r2SCAN+rVV10 predicts that C10H6O2N2F6 (space group P-1) has a m*_DOS (electrons) of 3.9 m_0, a CB effective density of states at 300 K of 1.9e+20 per cm³, a ΔE to next CB of 0.67 eV, a hole effective mass of 6.0 m_0, a density of states effective mass of holes of 6.0 m_0 and a hole effective density of states (Nv) at 300 K of 3.6e+20 per cm³.